diamond cubic Si (space group Fd-3m), As on Si's site next to interstitial O, charge +1, Cs symmetry, local vibrational mode: the highest of 2, an asymmetric Si-O-Si stretch by DFT (r2SCAN) → proportion of the vibrational mode's kinetic energy localised on the oxygen of the defect 0.80, kinetic energy distribution (KED) fraction for one silicon atom 1.60 Å from the defect's oxygen 0.12, kinetic energy distribution (KED) fraction for one silicon atom 1.62 Å from the defect's oxygen 0.08, angular deviation from ⟨111⟩ of the motion of the oxygen atom in the defect 2 °
wurtzite gallium(III) nitride (space group P6₃mc, no. 186), interstitial hydrogen atom adjacent to an arsenic-on-nitrogen substitution (Hᵢ–As(N)), charge -1, Cs symmetry, local vibrational mode: the highest of 3, mainly a stretch of Ga-H by DFT (r2SCAN) → proportion of the vibrational mode's kinetic energy localised on the hydrogen of the defect 0.98, vibration angle of the defect's H atom with respect to the c-axis 71 °